DFT results

r2SCAN+rVV10 with HSE06 band edges run on ZnTe(110) [F-43m]/HfS2(0001) [P-3m1] stack finished: valence band step from HfS2 to ZnTe = 1.32 eV, conduction band step from HfS2 to ZnTe = 1.51 eV
r2SCAN+rVV10 with HSE06 band edges run on SiO2(10-10) [P3221]/Ga2O3(01-12) [R-3c] stack finished: valence band step from Ga2O3 to SiO2 = -0.54 eV, conduction band step from Ga2O3 to SiO2 = 2.69 eV; vs measured: the interface of Ga2O3 with SiO2: valence band offset 1.2 eV (Ga2O3's edge is the higher, XPS); the interface of Ga2O3 with SiO2 (amorphous): conduction band offset 3.76 eV (SiO2's edge is the higher, film, ALD SiO2 on (-201) Ga2O3 crystal, Fowler-Nordheim tunnelling)